DFT results

An O atom (bonded to 4 In; 2.49 Å from the defect) at an O vacancy (charge +2; the missing O was bonded to 3 In; nearest metals In at 2.1 Å, In at 2.3 Å, In at 2.5 Å, In at 2.9 Å and In at 3.4 Å) in a-InGaZnO (In:Ga:Zn = 10:1:1) was studied in r2SCAN (remark: such values missed their lab check; a learned potential made the glass; the sign means little, as η is near 1), where its quadrupole coupling C_Q of ¹⁷O equals -1.33 MHz and its field-gradient asymmetry η equals 0.92.